When a (010) slab of Li2Nb4O11 (lithium niobium oxide) [#12] (terminated by Li2Nb4O11 over Li2Nb4O11) is calculated with r2SCAN+rVV10, the theoretical surface bandgap E_g is 2.94 eV.
We ran r2SCAN+rVV10 on the (101) surface of BiSeBr [Pnma] (ending in Br over Br and Bi) and found that its theoretical surface bandgap E_g is 1.73 eV.
When the (100) surface of GaCrTeO6 [P42nm] (ending in 3 O over GaCrTe) is calculated with r2SCAN+U, the theoretical surface bandgap E_g is 1.08 eV.
We ran r2SCAN+rVV10 on a (102) slab of TlSn2Br5 (thallium tin bromide) [#140] (terminated by Sn over Br) and found that its theoretical surface bandgap E_g is 2.51 eV.
When a (010) slab of Eu2PdH4 (europium palladium hydride) [#62] (terminated by H over Eu2PdH2) is calculated with DFT-r2SCAN, the theoretical surface bandgap E_g is 0.47 eV.
When a (110) slab of B20 ruthenium monosilicide (terminated by Si over RuSi) is calculated with DFT-r2SCAN, the theoretical surface bandgap E_g is 0.00 eV.
When a (011) slab of BaSn2S5 (barium tin sulfide) [#56] (terminated by S over S and S) is calculated with r2SCAN+rVV10, the theoretical surface bandgap E_g is 1.36 eV.
When the (112) surface of SrAgAsO4 [Cmcm] (ending in O over O) is calculated with DFT-r2SCAN, the theoretical surface bandgap E_g is 1.93 eV.
We ran DFT-r2SCAN on a (001) slab of SrPO3F (strontium monofluorophosphate) [#14] (terminated by O over OF) and found that its theoretical surface bandgap E_g is 5.76 eV.
When the (01-12) surface of Ca4GeSi [R-3m] (ending in 2 Ca over GeSi) is calculated with DFT-r2SCAN, the theoretical surface bandgap E_g is 0.80 eV.
When a (102) slab of Ba2GdCl7 (barium gadolinium chloride) [#14] (terminated by 2 Cl over Cl) is calculated with r2SCAN+rVV10, the theoretical surface bandgap E_g is 3.73 eV.
We ran DFT-r2SCAN on a (001) slab of InOF (indium oxyfluoride) [#70] (terminated by a half layer of F over O) and found that its theoretical surface bandgap E_g is 1.59 eV.
We ran DFT-r2SCAN on a (20-1) slab of Bi2WO6 (bismuth tungstate) [#12] (terminated by 2 O over O) and found that its theoretical surface bandgap E_g is 2.40 eV.
When the (110) surface of Li2TiF6 [P42/mnm] (ending in F over 2 F) is calculated with DFT-r2SCAN, the theoretical surface bandgap E_g is 5.11 eV.
When a (010) slab of Ca3IrO6 (calcium iridium oxide) [#14] (terminated by O over O) is calculated with DFT-r2SCAN, the theoretical surface bandgap E_g is 0.14 eV.
We ran DFT-r2SCAN on a (001) slab of AlRuO4 (aluminum ruthenium oxide) [#14] (terminated by 2 O over AlRu) and found that its theoretical surface bandgap E_g is 0.36 eV.
When a (111) slab of Ru2HfSi (ruthenium hafnium silicide) [#225] (terminated by a half layer of Hf over Ru) is calculated with DFT-r2SCAN, the theoretical surface bandgap E_g is 0.00 eV.
When a (100) slab of Wadsley–Roth Nb9VO25 (terminated by a half layer of O over NbO2) is calculated with DFT-r2SCAN, the theoretical surface bandgap E_g is 2.42 eV.
When a (104) slab of Ba2CuF6 (barium copper fluoride) [#139] (terminated by 1.5 F (out of CuF6) over Ba, CuF4.5 (out of CuF6) and Ba) is calculated with DFT-r2SCAN, the theoretical surface bandgap E_g is 0.32 eV.
When a (10-10) slab of Cs3B6H12Se4Br [#186] (terminated by 2 H over Se, B, a half layer of H, B2H2 and Se) is calculated with DFT-r2SCAN, the theoretical surface bandgap E_g is 4.38 eV.
We ran r2SCAN+rVV10 on a (100) slab of zinc-blende indium arsenide (terminated by a half layer of In over As) and found that its theoretical surface bandgap E_g is 0.13 eV.
We ran DFT-r2SCAN on a (110) slab of podlesnoite (BaCa2(CO3)2F2) (terminated by O over C) and found that its theoretical surface bandgap E_g is 5.33 eV.
We ran DFT-r2SCAN on a (101) slab of Sr3Sc2O6 (strontium scandium oxide) [#139] (terminated by ScO over O) and found that its theoretical surface bandgap E_g is 3.03 eV.
We ran DFT-r2SCAN on a (011) slab of Gd2W4O15 (gadolinium tungsten oxide) [#14] (terminated by O over 2 O) and found that its theoretical surface bandgap E_g is 3.67 eV.
We ran r2SCAN+U on the (001) surface of NiC2O4 [P21/c] (ending in O over O and C) and found that its theoretical surface bandgap E_g is 3.48 eV.
We ran DFT-r2SCAN on a (011) slab of BaSrTa2O7 (barium strontium tantalum oxide) [#71] (terminated by a half layer of Sr over 2 O) and found that its theoretical surface bandgap E_g is 1.86 eV.
We ran DFT-r2SCAN on the (01-11) surface of A-type Y2O3 [P-3m1] (ending in O over Y) and found that its theoretical surface bandgap E_g is 4.36 eV.
When a (111) slab of pyrite-type ruthenium disulfide (terminated by 3 S over S) is calculated with DFT-r2SCAN, the theoretical surface bandgap E_g is 0.00 eV.
We ran DFT-r2SCAN on a (001) slab of Ca4O(PO4)2 (tetracalcium phosphate) [#4] (terminated by a half layer of Ca2O6 over O) and found that its theoretical surface bandgap E_g is 4.50 eV.
We ran DFT-r2SCAN on a (01-15) slab of BaSr2V2O8 (barium strontium vanadium oxide) [#166] (terminated by 3 O over O) and found that its theoretical surface bandgap E_g is 3.92 eV.
When the (101) surface of CuZn2InSe4 [I-42m] (ending in half a plane of Cu over Se) is calculated with DFT-r2SCAN, the theoretical surface bandgap E_g is 0.71 eV.
When a (010) slab of Ba3BiRuIrO9 [#9] (terminated by a half layer of Ba2Bi2O2 over 4 O) is calculated with DFT-r2SCAN, the theoretical surface bandgap E_g is 0.39 eV.